compound; space group; functional; result
La3Ir7Ga2; R-3m; r²SCAN; states at the Fermi level 0.59 per eV per atom
PbMgS2; R-3m; r2SCAN shifted to the HSE06 gap + SOC; "refractive index at long wavelengths 2.96; electronic permittivity 8.77; refractive index at 589 nm 3.39; birefringence at long wavelengths 0.253; birefringence at 589 nm 0.352; onset of direct absorption at 1 per μm 1.98 eV"
KSbS2; P2/c; r2SCAN+rVV10; "field gradient Vzz (K) 1.28 ×10²¹ V/m²; field gradient's asymmetry (K) 0.39; quadrupole coupling size (K) 1.86 MHz; highest NQR line (K) 0.955 MHz; field gradient Vzz (Sb) -26.7 ×10²¹ V/m²; field gradient's asymmetry (Sb) 0.72"
NaAuTe; P63/mmc; HSE06; calculated band gap with spin-orbit coupling 0.00 eV
Pd2Se3; Pmmn; r2SCAN+rVV10; "electron mass within layers 1.0 m_e; electron density of states mass 1.3 m_e; effective density of conduction states at 300 K 3.7e+19 per cm³; distance to the next conduction band 0.00 eV; hole mass 0.55 m_e; hole mass within layers 0.39 m_e"
Tl2Mg(SeO3)2; R-3m; r²SCAN; "nearest neighbours (Se–O) 1.70 Å; nearest neighbours (Mg–O) 2.13 Å; nearest neighbours (Tl–O) 3.00 Å"
Zr6CrSb2; P-62m; r²SCAN; states at Fermi level with spin-orbit coupling 0.73 per eV per atom
AlAsO4; P3121; r²SCAN; "mean Bader basin volume (Al) 3.6 Å³; mean Bader basin volume (As) 7.3 Å³; mean Bader basin volume (O) 17.9 Å³"